First-principles data

Formula & Symmetry & Functional & Result \\
\hline
AsSeI & P2$_1$/c & r²SCAN+rVV10 & centroid of the occupied I 5p PDOS (E$_{VBM}$ = 0) -1.84 eV \\
Cs$_2$AuTaS$_4$ & Fddd & r²SCAN+rVV10 & centroid of the occupied S 3p PDOS (E$_{VBM}$ = 0) -2.34 eV \\
Cs$_3$Np$_2$Cl$_9$ & R$\bar{3}$c & r²SCAN+U & centroid of the occupied Cl 3p PDOS (E$_{VBM}$ = 0) -2.99 eV \\
BaErCuS$_3$ & Cmcm & r²SCAN & centroid of the occupied S 3p PDOS (E$_{VBM}$ = 0) -2.90 eV \\
ordered K$_{0.5}$Li$_{0.5}$NpTe$_2$ & Cmcm & r²SCAN+rVV10 & centroid of the occupied Te 5s PDOS (E$_{VBM}$ = 0) -10.90 eV; Te 5p orbital occupancy per atom 4.7; centroid of the occupied Te 5p PDOS (E$_{VBM}$ = 0) -2.50 eV \\
CuAsS$_2$ & Pna2$_1$ & r²SCAN & centroid of the occupied S 3p PDOS (E$_{VBM}$ = 0) -3.98 eV \\
BaCaSnSb$_2$ & Cmc2$_1$ & r²SCAN+rVV10 & centroid of the occupied Sb 5s PDOS (E$_{VBM}$ = 0) -8.61 eV; Sb 5p orbital occupancy per atom 4.3; centroid of the occupied Sb 5p PDOS (E$_{VBM}$ = 0) -1.65 eV \\
TlBaSBr & R3m & r²SCAN+rVV10 & centroid of the occupied S 3p PDOS (E$_{VBM}$ = 0) -0.93 eV; Br 4p orbital occupancy per atom 5.7; centroid of the occupied Br 4p PDOS (E$_{VBM}$ = 0) -2.32 eV \\
Hg2GeS4 & I-42m & r²SCAN+rVV10 & centroid of the occupied S 3p PDOS (E$_{VBM}$ = 0) -2.31 eV \\
Tl$_2$TeSe$_4$ & C2/m & r²SCAN+rVV10 & centroid of the occupied Te 5p PDOS (E$_{VBM}$ = 0) -3.12 eV; Se 4p orbital occupancy per atom 4.3; centroid of the occupied Se 4p PDOS (E$_{VBM}$ = 0) -2.95 eV \\
ZnGaAsS & R3m & r²SCAN & centroid of the occupied As 4s PDOS (E$_{VBM}$ = 0) -10.76 eV; As 4p orbital occupancy per atom 3.9; centroid of the occupied As 4p PDOS (E$_{VBM}$ = 0) -2.68 eV; S 3p orbital occupancy per atom 5.0; centroid of the occupied S 3p PDOS (E$_{VBM}$ = 0) -3.70 eV \\
Cs3Sr2US6 & C2/m & r²SCAN+rVV10 & centroid of the occupied S 3p PDOS (E$_{VBM}$ = 0) -1.62 eV \\
Na2CeCu2S4 & C2/m & r²SCAN & centroid of the occupied S 3p PDOS (E$_{VBM}$ = 0) -3.16 eV \\
Rb$_3$SnS$_3$ & C2/m & r²SCAN+rVV10 & centroid of the occupied S 3p PDOS (E$_{VBM}$ = 0) -1.50 eV \\
KLiNpTe$_3$ & P2$_1$/m & r²SCAN+rVV10 & centroid of the occupied Te 5s PDOS (E$_{VBM}$ = 0) -9.75 eV; Te 5p orbital occupancy per atom 4.6; centroid of the occupied Te 5p PDOS (E$_{VBM}$ = 0) -1.30 eV \\
TlTaPS$_5$ & C2/m & r²SCAN+rVV10 & centroid of the occupied S 3p PDOS (E$_{VBM}$ = 0) -3.49 eV \\
Rb$_2$LiPbBr$_5$ & Cmc2$_1$ & r²SCAN+rVV10 & centroid of the occupied Br 4p PDOS (E$_{VBM}$ = 0) -1.27 eV \\
Rb$_3$Ba$_2$PaTe$_6$ & C2/m & r²SCAN+rVV10 & centroid of the occupied Pa 5f PDOS (E$_{VBM}$ = 0) -0.58 eV; Te 5s orbital occupancy per atom 1.8; centroid of the occupied Te 5s PDOS (E$_{VBM}$ = 0) -9.39 eV; Te 5p orbital occupancy per atom 4.9; centroid of the occupied Te 5p PDOS (E$_{VBM}$ = 0) -1.03 eV \\
Tl$_2$AuAsSe$_4$ & C2 & r²SCAN+rVV10 & centroid of the occupied As 4s PDOS (E$_{VBM}$ = 0) -12.45 eV; As 4p orbital occupancy per atom 2.9; Se 4p orbital occupancy per atom 4.4; centroid of the occupied Se 4p PDOS (E$_{VBM}$ = 0) -2.64 eV \\
CuHg2AlSe4 & I-4 & r²SCAN+rVV10 & centroid of the occupied Se 4p PDOS (E$_{VBM}$ = 0) -3.28 eV \\
LaAgSeS & R$\bar{3}$m & r²SCAN+rVV10 & centroid of the occupied Se 4p PDOS (E$_{VBM}$ = 0) -2.28 eV; S 3p orbital occupancy per atom 4.7; centroid of the occupied S 3p PDOS (E$_{VBM}$ = 0) -1.96 eV \\
Ag$_2$Cr$_3$TaS$_8$ & Pmna & r²SCAN & centroid of the occupied S 3p PDOS (E$_{VBM}$ = 0) -3.47 eV \\
OsSi$_4$As$_4$ & P1 & r²SCAN & centroid of the occupied As 4p PDOS (E$_{VBM}$ = 0) -3.73 eV \\
SrYCuTe2S & Cmcm & r²SCAN+rVV10 & centroid of the occupied Te 5p PDOS (E$_{VBM}$ = 0) -2.43 eV; S 3p orbital occupancy per atom 5.0; centroid of the occupied S 3p PDOS (E$_{VBM}$ = 0) -3.69 eV \\